First-principles data

| compound | case | functional | remark | result |
|---|---|---|---|---|
| Al(CH3)BrCl* dissociation to Al(CH3)Br* + Cl* on the (110) face of Al-terminated D0₂₃ (ZrAl3-type) ZrAl3 | - | harmonic transition-state theory on RPBE//rev-vdW-DF2 | - | log10 of the forward rate constant in s⁻¹ (200 °C) 11.2; log10 of the forward rate constant in s⁻¹ (300 °C) 11.4; log10 of the forward rate constant in s⁻¹ (400 °C) 11.6; log10 of the backward rate constant in s⁻¹ (300 °C, per site at unit coverages) 10.5; log10 of the reaction probability per collision from the gas (300 °C) 0.0 |
| Al(CH3)F* → AlF* + CH3* on Al-terminated NiAl(100) | - | harmonic transition-state theory on RPBE//rev-vdW-DF2 | - | log10 of the forward rate constant in s⁻¹ (200 °C) 6.1; log10 of the forward rate constant in s⁻¹ (300 °C) 7.2; log10 of the forward rate constant in s⁻¹ (400 °C) 7.9; log10 of the backward rate constant in s⁻¹ (300 °C, per site at unit coverages) 3.5 |
| reaction Ru(dmbd)(CO)3* → Ru(dmbd)(CO)2* + CO* on Al-terminated RuAl(100) precovered with 16.1 H per nm² | 1.61 nm² cell, dmbd: 2,3-dimethylbutadiene | harmonic transition-state theory on RPBE//rev-vdW-DF2 | the barrier may be too high, as the path starts above the reactants' lowest state; the saddle has no imaginary mode on a rigid slab; may be too fast, as any rise to the separated fragments isn't counted | log10 of the forward rate constant in s⁻¹ (200 °C) 4.6; log10 of the forward rate constant in s⁻¹ (300 °C) 6.0; log10 of the forward rate constant in s⁻¹ (400 °C) 7.0; log10 of the reaction probability per collision from the gas (300 °C, if the layer doesn't block it) -12.6 |
| reaction Rh(EtCp)(cod)* → Rh(cyclo[CH2CH2CHCHCH2CHCHCH])(EtCp)* + H* on Rh(211) precovered with 1.1 (EtCp) per nm² | 1.78 nm² cell, cod: 1,5-cyclooctadiene | harmonic transition-state theory on rev-vdW-DF2 | this method missed its lab check on clean surfaces' barriers; an adsorbate's ring lies on the surface, and has nearly left its metal; may be too fast, as any rise to the separated fragments isn't counted | log10 of the forward rate constant in s⁻¹ (200 °C) 6.0; log10 of the forward rate constant in s⁻¹ (300 °C) 7.2; log10 of the forward rate constant in s⁻¹ (400 °C) 8.0 |
| reaction Ru(cymene)(chd)* → Ru(chd)* + cymene* on Ru(10-15) precovered with 5.9 NH per nm² | 1.69 nm² cell, chd: 1,3-cyclohexadiene, cymene: p-cymene | harmonic transition-state theory on rev-vdW-DF2 | this method missed its lab check on clean surfaces' barriers; the layer rearranges into a higher form than its reference, and a lower one may exist; an adsorbate's ring lies on the surface, and has nearly left its metal; an adsorbed state may be short-lived; the barrier may be far too high, as the path may not begin at the reactant's lowest pose; the search may have missed a lower arrangement of the layer; may be too fast, as any rise to the separated fragments isn't counted | log10 of the forward rate constant in s⁻¹ (200 °C) 0.6; log10 of the forward rate constant in s⁻¹ (300 °C) 2.8; log10 of the forward rate constant in s⁻¹ (400 °C) 4.3 |
| reaction MoO2Cl2* + Si* → MoO2Cl* + SiCl* on Mo(321) precovered with 5.4 Si per nm² | 1.11 nm² surface supercell | harmonic transition-state theory on rev-vdW-DF2 | this method missed its lab check on clean surfaces' barriers; it may split as it lands; the barrier may be too low, as DFT didn't follow the whole path; may be too fast, as any rise to the separated fragments isn't counted | log10 of the forward rate constant in s⁻¹ (200 °C, per site at unit coverages) 2.5; log10 of the forward rate constant in s⁻¹ (300 °C, per site at unit coverages) 4.3; log10 of the forward rate constant in s⁻¹ (400 °C, per site at unit coverages) 5.5 |
| Ir(CH2CHCH2)(CO)3* + O* → Ir(CH2CHCH)(CO)3* + OH* step on the (100) surface of Ir | - | harmonic transition-state theory on r2SCAN+rVV10//rev-vdW-DF2 | the same calculation in rev-vdW-DF2 missed its lab check on barriers | log10 of the forward rate constant in s⁻¹ (200 °C, per site at unit coverages) 0.2; log10 of the forward rate constant in s⁻¹ (300 °C, per site at unit coverages) 2.5; log10 of the forward rate constant in s⁻¹ (400 °C, per site at unit coverages) 4.2; log10 of the backward rate constant in s⁻¹ (300 °C, per site at unit coverages) -3.0 |
| the reaction Hf(N(CH3)2)4(NH3)* → Hf(N(CH3)2)3(NH3)* + N(CH3)2* on Hf/N-terminated HfN(100) | - | harmonic transition-state theory on rev-vdW-DF2 | this method missed its lab check on barriers | log10 of the forward rate constant in s⁻¹ (200 °C) 6.4; log10 of the forward rate constant in s⁻¹ (300 °C) 7.6; log10 of the forward rate constant in s⁻¹ (400 °C) 8.4; log10 of the backward rate constant in s⁻¹ (300 °C, per site at unit coverages) 0.4 |
| elementary step Al(C2H5)I* → Al(C2H5)* + I* on the Al/Cu-terminated θ-CuAl2(101) surface | - | harmonic transition-state theory on r2SCAN+rVV10//rev-vdW-DF2 | the same calculation in rev-vdW-DF2 missed its lab check on barriers | log10 of the forward rate constant in s⁻¹ (200 °C) 10.3; log10 of the forward rate constant in s⁻¹ (300 °C) 10.6; log10 of the forward rate constant in s⁻¹ (400 °C) 10.9; log10 of the backward rate constant in s⁻¹ (300 °C, per site at unit coverages) 8.1 |
| CH3CH2CH2CH3* → CH3CH2CH2CH2* + H* on the Al-terminated Ni2Al3(10-11) surface | - | harmonic transition-state theory on optB88-vdW//rev-vdW-DF2 | the same calculation in rev-vdW-DF2 missed its lab check on barriers | log10 of the forward rate constant in s⁻¹ (200 °C) 0.4; log10 of the forward rate constant in s⁻¹ (300 °C) 2.4; log10 of the forward rate constant in s⁻¹ (400 °C) 3.8; log10 of the backward rate constant in s⁻¹ (300 °C, per site at unit coverages) -1.4; log10 of the reaction probability per collision from the gas (300 °C) -8.8 |
| reaction CHCHCCH* → CHCCH* + CH* on Mo/Si-terminated tetragonal MoSi2(110) | - | harmonic transition-state theory on optB88-vdW//rev-vdW-DF2 | the same calculation in rev-vdW-DF2 missed its lab check on barriers | log10 of the forward rate constant in s⁻¹ (200 °C) -1.9; log10 of the forward rate constant in s⁻¹ (300 °C) 0.8; log10 of the forward rate constant in s⁻¹ (400 °C) 2.8; log10 of the backward rate constant in s⁻¹ (300 °C, per site at unit coverages) -3.9 |
| decomposition of CH3CH2CH2* into CH3CHCH2* and H* over Si/Ti-terminated TiSi2(131) in the C54 phase (lattice constants ordered a < b < c) | - | harmonic transition-state theory on RPBE//rev-vdW-DF2 | - | log10 of the forward rate constant in s⁻¹ (200 °C) 8.1; log10 of the forward rate constant in s⁻¹ (300 °C) 9.2; log10 of the forward rate constant in s⁻¹ (400 °C) 9.9; log10 of the backward rate constant in s⁻¹ (300 °C, per site at unit coverages) 10.9 |